Simulation summary

α-cristobalite SiO2(101) slab bearing 4.9 single silanols (≡Si-OH) per square nanometer of surface, band of the scissor of CH2 bonded to C and N (mixed with the antisymmetric deformation of CH3 bonded to C; 2 modes per cell) at the reacting site after the step O-H* + SiMe3(NEt2) → O-SiMe2(NEt2)* + CH4, 1.6 nm² supercell by r2SCAN+rVV10 (remark: such values missed their lab check in r2SCAN+rVV10; the product may have lower forms) -> intensity-weighted harmonic frequency ΣI_iω_i/ΣI_i 1501 1/cm, harmonic frequency with H replaced by D 1097 1/cm